DFT results

According to PBE0-D3(BJ)/SMD//B3LYP-D4, the aqueous cleavage of the Si-N bond of Si(OH)3-NHSi(OH)3 (a cluster model of silicon nitride) by H3PO4 (3 further explicit waters, etchant at 1 mol/L, associative path) (remark: this method missed its lab check) has a free energy of the pre-reaction complex with respect to the isolated reactants at 25 °C of 9.8 kJ/mol, a ΔG of TS1 for Si-O bond formation at 25 °C with respect to the separate reactants of 34.1 kJ/mol, a Gibbs energy of the addition intermediate at 25 °C measured from the isolated reactants of 9.5 kJ/mol, a Gibbs energy of the Si–N cleavage transition state (TS2) at 25 °C measured from the reactants at infinite separation of 24.7 kJ/mol and a relative Gibbs energy of the post-reaction complex (25 °C, separated reactants as zero) of -59.2 kJ/mol.
According to ωB97M-V/C-PCM//B3LYP-D4, the aqueous cleavage of the Hf-O bond of Hf(OH)3-OY(OH)2(H2O) (a cluster model of doped or mixed HfO2) by HF with H3O⁺ (3 additional explicit water molecules, 1 M preassociated etchant, incoming ligand binds to the metal first) (remark: this method missed its lab check; includes the metal's uptake of water; the metal may hold too few waters; forms with a further bridge, which can be much lower, were left out) has a free energy of the pre-reaction complex with respect to the isolated reactants at 25 °C of -220.9 kJ/mol, a ΔG of TS1 for Hf-F bond formation at 25 °C with respect to the separate reactants of -199.2 kJ/mol, a ΔG of the first intermediate (bond unbroken, new non-aqua ligand on the metal) vs. separated reactants at 25 °C of -295.0 kJ/mol, a Gibbs free energy of TS2 (2 H transfers) relative to the separated reactants at 25 °C of -224.8 kJ/mol, a relative free energy of the bond-intact second intermediate bearing a new non-aqua ligand on the metal (25 °C, sum of isolated reactants set to zero) of -236.4 kJ/mol and a free energy at 25 °C of the third activated complex (cleavage of the Hf-O bond) with the separated reactants taken as zero of -234.9 kJ/mol.